{"formula": "Co₅AgPd", "sg": "P2₁/m", "xc": "DFT-LDA", "remark": "doubtful: it includes the strain energy of another functional's geometry", "mixing enthalpy with respect to R3̄m Co₅Pd₂ and R3̄m Co₅Ag₂ [meV per atom]": 7.345}
{"formula": "Co₁₀Ag₃Pd", "sg": "Pm", "xc": "DFT-LDA", "remark": "doubtful: it includes the strain energy of another functional's geometry", "mixing enthalpy with respect to R3̄m Co₅Pd₂ and R3̄m Co₅Ag₂ [meV per atom]": 2.514}